Computed values

Compound & Symmetry & Case & Functional & Result \\
\hline
ThTlInF6 & P-6 & under biaxial strain of +1.5% in the (0001) plane & r2SCAN & V/N 17.8 Å3/atom \\
MgIrCuGa & F-43m & - & revTPSS & formation energy -0.28 eV atom⁻¹ \\
La2PtPdP2 & P-6m2 & - & HSE06 & density of electronic states g(E) within roughly 0.2 eV on either side of the Fermi level 0.195 states/eV per atom \\
Ti4AuIn3 & P4/mmm & - & r2SCAN & theoretical density 8.275 g cm⁻³; mean NN distance 2.923 angstrom; unit cell dimension a 2.979 angstrom; unit-cell parameter c 16.58 angstrom; mean distance d_avg of the 12 nearest atoms from the Ti site 2.963 angstrom \\